Calculated properties

Calculations on interstitial O in zinc-blende AlAs in F-43m (neutral) with PBEsol (remark: from a small supercell, whose images affect the defect strongly; rough, as an atom is too loosely held to be harmonic) yield a stretching force constant between O and Al (the nearest Al) of 20.2 eV/Å², a stretching force constant between O and As (the nearest As) of 19.9 eV/Å², a stretching force constant between O and As (the 2nd nearest As) of 1.5 eV/Å², a stretching force constant between O and Al (the 2nd nearest Al) of 0.1 eV/Å² and a stretching force constant between O and Al (the 3rd nearest Al) of 0.3 eV/Å².